First-principles data

hexagonal Cr3Nb2Si in P6_3/mmc, No. 194 by PET-OMat-S (machine-learned potential) => bulk modulus K 219 GPa
orthorhombic HfSeTe3 in Ama2, No. 40 by PBEsol => bulk modulus K 30 GPa
monoclinic Co5FeMn2Ni12 in Pm, No. 6 by MEAM (force field) => bulk modulus K 192 GPa
trigonal AlGa3P2Sb2 in P3m1, No. 156 by PBEsol => bulk modulus K 63 GPa
orthorhombic Co2GaY2 in Cmmm, No. 65 by PBEsol => bulk modulus K 90 GPa
tetragonal CaS2Y in P4/mmm, No. 123 by PET-OMat-S (machine-learned potential) => bulk modulus K 75 GPa
tetragonal Co2Si2Zr in I4/mmm, No. 139 by PBEsol => bulk modulus K 200 GPa
Au8SiGeO8 in P-4 by PBEsol => bulk modulus K 87 GPa
tetragonal Cu2MnRh5 in I4/mmm, No. 139 by PET-OMat-S (machine-learned potential) => bulk modulus K 172 GPa
tetragonal Cl4CsH2Rb in I422, No. 97 by PET-MAD-S 1.6 (machine-learned potential) => bulk modulus K 14 GPa
orthorhombic Ba4SSeTe2 in Pmm2, No. 25 by r²SCAN => bulk modulus K 35 GPa
orthorhombic Ba3CaN2Sb2Sr2 in Fmmm, No. 69 by r²SCAN => bulk modulus K 46 GPa
Y2Pt3Cu in P63/mmc by SevenNet-l3i5 (machine-learned potential) => bulk modulus K 137 GPa
Rb2GeClI2Br in Immm by PET-MAD-S 1.6 (machine-learned potential) => bulk modulus K 17 GPa
monoclinic HSe2Ta in Cm, No. 8 by rVV10 => bulk modulus K 53 GPa
monoclinic Cs4H12Ni2PdPt in C2/m, No. 12 by PET-OMat-S (machine-learned potential) => bulk modulus K 23 GPa
monoclinic AlCLu in P2_1/m, No. 11 by PBEsol => bulk modulus K 113 GPa
triclinic Mo4S6SeTe in P1, No. 1 by PET-OMat-S+D3(BJ) (machine-learned potential) => bulk modulus K 55 GPa
tetragonal Br4Cs2Mg in I4/mmm, No. 139 by PBEsol => bulk modulus K 17 GPa
orthorhombic P2Rh5Sr in Immm, No. 71 by PBEsol => bulk modulus K 175 GPa
triclinic Co8P8Se3Te5 in P1, No. 1 by SevenNet-0 (machine-learned potential) => bulk modulus K 110 GPa
monoclinic LaRuSn in C2/m, No. 12 by PBEsol => bulk modulus K 82 GPa
Pt5Cu3 in R-3m by EAM (force field) => bulk modulus K 224 GPa
LiNbO3-type ZnSnO3 in R3c by SevenNet-l3i5+D3(BJ) (machine-learned potential) => bulk modulus K 171 GPa